First-principles data

Q: What does r²SCAN with HSE06 band edges give for LaPt2 on a Si(110) substrate (remark: this method failed its lab check)?
A: The n-SBH is 0.61 eV and the p-SBH is 0.51 eV.

Q: What does r²SCAN+rVV10 give for P42/mnm TaO2(100) on R-3m RbSmS2(10-14)?
A: The minimum atom–atom distance between film and substrate is 2.26 angstrom and the interface dipole barrier is 2.49 eV.

Q: What does r²SCAN+rVV10 give for cubic YN(100) covered by cubic TiN(100) (remark: this method failed a lab check: work of separation)?
A: The work of separation W_sep is 1.03 J/m².

Task: estimate the r2SCAN meta-GGA result for Mn substituting for Ga or In at the In0.5Ga0.5As/InP(001) interface (1.43 x 10^14 cm^-2).
Answer: E_rel (Ga site, In0.5Ga0.5As interior, main interface site = 0) -0.05 eV

Task: estimate the HSE06 with spin–orbit coupling result for a Si0.125Ge0.875/In0.5Al0.5P heterostructure on ZnSe(110).
Answer: VBO (Si0.125Ge0.875 − In0.5Al0.5P) 1.252 eV, calculated band gap of Si0.125Ge0.875 0.777 eV and calculated band gap of In0.5Al0.5P 2.160 eV

Task: estimate the r²SCAN+rVV10 result for P6/mmm HfB2(11-20) on Pca21 HfO2(100) (remark: this method failed a lab check: work of separation).
Answer: work of separation W_sep 2.49 J/m²

Task: estimate the r2SCAN meta-GGA result for Cr on ZnSe(110).
Answer: interface energy E_int 1.57 J/m²

Q: What does r²SCAN+rVV10 with dielectric-dependent hybrid r²SCAN band edges give for F-43m AlP(110) on F-43m ZnSe(110) (remark: this method missed its lab check)?
A: The CBO (AlP − ZnSe) is -0.26 eV.

Task: estimate the r2SCAN meta-GGA result for amorphous CaSiO3 on GaN (remark: a learned potential made the glass).
Answer: density ρ of the insulating film 2.652 g cm⁻³ and ε_inf (insulator) 2.563

Task: estimate the r2SCAN meta-GGA result for GdB6 on a β-Ga2O3(001) substrate.
Answer: interface energy E_int -0.96 J/m²

Q: What does HSE06 with spin–orbit coupling give for a Cd0.375Mg0.625Te/Cd0.8125Mg0.1875Te heterostructure on CdTe(001)?
A: The CBO (Cd0.8125Mg0.1875Te − Cd0.375Mg0.625Te) is -0.392 eV, the VBO (Cd0.375Mg0.625Te − Cd0.8125Mg0.1875Te) is -0.271 eV, the calculated band gap of Cd0.375Mg0.625Te is 2.219 eV and the calculated band gap of Cd0.8125Mg0.1875Te is 1.555 eV.

Task: estimate the r2SCAN meta-GGA result for Cd on a CdSe(000-1) substrate.
Answer: interface energy E_int 0.30 J/m²

Q: What does r²SCAN+rVV10 with HSE06 band edges give for the Pd(110)/single-layer WSSe (Se side down) junction (remark: this method failed a lab check: a barrier's change between two contacts, against spectra)?
A: The n-SBH is 1.234 eV and the p-SBH is 0.696 eV.

Q: What does r2SCAN meta-GGA give for P_Ge or P_Si substitutional defect at the CoSi2(001)/Si0.5Ge0.5(001) interface (1.62 x 10^14 cm^-2) (remark: an idealized interface; this method failed its lab check)?
A: The n-type Schottky barrier height is 0.17 eV and the hole barrier height is 0.43 eV.

Q: What does r²SCAN+rVV10 give for tetragonal Ga2Te5(101) covered by orthorhombic TiGe2(111) (remark: this method failed a lab check: work of separation)?
A: The work of separation W_sep is 0.78 J/m².

Q: What does r²SCAN+rVV10 give for orthorhombic Pb2OClF(001) covered by tetragonal TlSe(100)?
A: The work of separation W_sep is 0.37 J/m², the minimum atom–atom distance between film and substrate is 2.65 angstrom and the interface dipole barrier is -0.08 eV.

Task: estimate the r²SCAN with HSE06 band edges result for Ni2Si on an AlGaAs2(001) substrate (remark: this method failed a lab check: a barrier's change between two contacts on one III–V crystal; this method failed a lab check: a barrier's change between two nitrides or other such compounds on Si or Ge).
Answer: n-SBH 1.00 eV and p-SBH 0.73 eV

Q: What does HSE06 with spin–orbit coupling give for an InP/In0.4375Al0.125Ga0.4375As heterostructure on InP(001)?
A: The CBO (In0.4375Al0.125Ga0.4375As − InP) is -0.142 eV, the VBO (InP − In0.4375Al0.125Ga0.4375As) is -0.405 eV, the calculated band gap of InP is 1.384 eV and the calculated band gap of In0.4375Al0.125Ga0.4375As is 0.837 eV.

Q: What does r²SCAN with HSE06 band edges give for ZrRh3 on a Ga2AsSb(001) substrate (remark: this method failed its lab check)?
A: The n-SBH is 0.14 eV and the p-SBH is 0.28 eV.

Task: estimate the r²SCAN with HSE06 band edges result for Mo3Si on In2AsP(001) (remark: this method failed a lab check: a barrier's change between two contacts on one III–V crystal; this method failed a lab check: a barrier's change between two nitrides or other such compounds on Si or Ge).
Answer: n-SBH -0.05 eV and p-SBH 0.81 eV

Task: estimate the r²SCAN+rVV10 result for the Nb2CS2/single-layer InSe junction.
Answer: rigid work of separation 0.257 J/m², vertical distance between the monolayer and the surface 3.312 angstrom, work function Φ of the contact 5.879 eV and vacuum level (VL) shift due to the added sheet -0.243 eV

Task: estimate the r²SCAN+rVV10 with HSE06 band edges result for rhombohedral CdCN2(01-12) on a cubic SrTiO3(100) substrate.
Answer: VBO (CdCN2 − SrTiO3) 1.16 eV and CBO (CdCN2 − SrTiO3) 1.42 eV

Task: estimate the r²SCAN+rVV10 result for Pm-3m FeCo(110) on P-4m2 Si3Ge(112) [diamond structure (110)] (remark: this method failed a lab check: work of separation).
Answer: work of separation W_sep 3.56 J/m²

Q: What does r²SCAN+rVV10 with HSE06 band edges give for P42/mnm MgF2(110) on R-3m RbTmO2(0001) (remark: 4f levels left out)?
A: The VBO (MgF2 − RbTmO2) is -8.13 eV and the CBO (MgF2 − RbTmO2) is -3.62 eV.